{"compound": "MgO", "system": "P-for-O substitution, charge state q = 0, spin S = 1/2", "method": "r2SCAN", "shortest P–Mg distance around P (×6) [Å]": 2.30, "stretching force constant between phosphorus and each of its 6 nearest magnesium atoms [eV/Å²]": 9.0}